transition-state theory on rev-vdW-DF2//r2SCAN+rVV10 (no better than guessing on published processes) predicts that the initial uptake of (benzene)(1,3-cyclohexadiene)ruthenium after the inhibitor (dimethylamino)trimethylsilane (100 Pa; a full layer wherever it stays) on bare Ru(0001) versus methylated amorphous SiO2 (a model of SiOCH), with 2.8 Si-CH3 and 1.4 OH per nm² (precursor at 10 Pa) (remark: this method missed its lab check on sticking probabilities; first steps on ideal surfaces, not a film's selectivity; one patch of a glass that a learned potential made; the limits are for a further step that takes 1 s or no time; the slab may have a lower form; this approach missed its lab check on selectivity; uptake on Ru(0001) may be too high; uptake on SiOCH may be too low) has a lower limit of log10 of the uptake rate on Ru(0001) over that on SiOCH (150 °C) of 18.5, a lower limit of log10 of the uptake rate on Ru(0001) over that on SiOCH (250 °C) of 15.2, a lower limit of log10 of the uptake rate on Ru(0001) over that on SiOCH (350 °C) of 13.0, a upper limit of log10 of the uptake rate on Ru(0001) over that on SiOCH (150 °C) of 19.5, a upper limit of log10 of the uptake rate on Ru(0001) over that on SiOCH (250 °C) of 18.5 and a upper limit of log10 of the uptake rate on Ru(0001) over that on SiOCH (350 °C) of 17.9.